Computed values

Calculations on Ge1 O6 Sc2 Zn1 (R3, #146) with DFT-r2SCAN yield an ε(0) of 18.1. With vdW-DF-C09, we obtain for Fe1 Nb1 O6 V1 (P1, #1) a mean density of states in a window of roughly ±0.2 eV centred on EF of 0.438 states/eV per atom, a spin polarization P close to the Fermi level of -99.96 % and a maximum atom-resolved spin moment of 3.607 μ_B. Calculations on La1 Ni1 Zn4 (P-6m2, #187) with WC yield a mean density of states in a window of roughly ±0.2 eV centred on EF of 0.585 states/eV per atom. Calculations on Al1 Ga1 Mg3 S6 (R3m, #160) with OFR2 yield a ΔEf of -1.15 eV/atom.